| crystal | symmetry | method | lowest optical phonon frequency ω_opt(Γ) [1/cm] | maximum phonon frequency ω_max at Γ (with NAC) [1/cm] |
|---|---|---|---|---|
| rhombohedral BiCa₂I | No. 166 | r2SCAN+rVV10 | 48 | 202 |